First-principles data

| crystal | space group | case | method | remark | pair interaction energy (negative = attractive) [eV] |
|---|---|---|---|---|---|
| MnRu7Si4 | Cm | close pair | MS-PBEl | doubtful: it includes the strain energy of another functional's geometry | -0.085 |
| orthorhombic MoGe$_{5}$N$_{8}$ | Pmma | close pair | LDA | doubtful: it includes the strain energy of another functional's geometry | -1.926 |
| Zn8CdSe9 | Cm | close pair | Stillinger-Weber (force field) | - | 0.041 |
| Sc7BiTe2Se2 | P1 | far pair | GGA-PBEsol | doubtful: the cells may differ in a second way, such as a distortion that only some of them made, so their differences needn't come from the stated change | -2.032 |
| Nb7B6S | C2 | middle pair | mBEEF | doubtful: it includes the strain energy of another functional's geometry | 0.412 |
| LiHg11Se6Te6 | P1 | far pair | r²SCAN | doubtful: the reference from which the result counts may be unsound | 0.427 |
| triclinic Ba$_{4}$Te$_{2}$PS$_{7}$ | P1 | far pair | GGA-PBEsol | doubtful: the reference from which the result counts may be unsound | -2.457 |
| triclinic Zn$_{2}$Si$_{33}$C$_{35}$ | P1 | close pair | HSE | doubtful: it includes the strain energy of another functional's geometry | -0.112 |
| monoclinic LuIn$_{8}$As$_{9}$ | Cm | close pair | SCAN+rVV10 | doubtful: it includes the strain energy of another functional's geometry | -0.043 |
| monoclinic SnPt$_{7}$Al$_{4}$ | Cm | far pair | GGA-PBEsol | doubtful: the reference from which the result counts may be unsound | 0.965 |
| Ga6Al9As2P10Sb3 | C2 | close pair | HSE | doubtful: the reference from which the result counts may be unsound | 0.051 |
| monoclinic Mg$_{12}$CSe$_{11}$ | Cc | middle pair | r²SCAN0 | doubtful: it includes the strain energy of another functional's geometry | -1.554 |
| hexagonal CdIn$_{7}$Se$_{8}$ | P$\bar{6}$m2 | close pair | PET-OMat-S+D3(BJ) (machine-learned potential) | - | 0.024 |
| orthorhombic Hf$_{2}$Zr$_{6}$AsP$_{7}$ | Fmm2 | close pair | optB88-vdW | doubtful: it includes the strain energy of another functional's geometry | -0.023 |
| triclinic BeSe$_{8}$ | P1 | close pair | GGA-PBEsol | doubtful: it includes the strain energy of another functional's geometry | -0.789 |
| orthorhombic Sr$_{4}$Mg$_{2}$In$_{6}$Al$_{7}$Cd | Amm2 | middle pair | HSE | doubtful: it includes the strain energy of another functional's geometry | 0.127 |
| Be7FeCu8 | I4/mmm | close pair | HISS | doubtful: it includes the strain energy of another functional's geometry | -0.770 |
| orthorhombic Sc$_{6}$Te$_{5}$BrS$_{6}$ | Imm2 | middle pair | PET-OMat-S (machine-learned potential) | - | 0.086 |
| In7PbO12 | P1 | close pair | r²SCAN | doubtful: the reference from which the result counts may be unsound | -0.485 |
| monoclinic Mn$_{2}$ZnGa$_{9}$ | Cm | close pair | r²SCAN | doubtful | 0.018 |
| triclinic AuAs$_{2}$OF$_{11}$ | P1 | close pair | PET-OMat-S (machine-learned potential) | doubtful: it includes the strain energy of another functional's geometry | 0.609 |
| triclinic Rh$_{6}$Bi$_{3}$Te$_{8}$Se | P1 | far pair | SevenNet-l3i5 (machine-learned potential) | doubtful | -0.066 |
| triclinic Cs$_{4}$LiNi$_{5}$S$_{8}$ | P1 | middle pair | r²SCAN | - | -0.006 |
| monoclinic Ag$_{9}$Ga$_{2}$Sn$_{16}$ | Cm | close pair | r²SCAN | doubtful | 0.045 |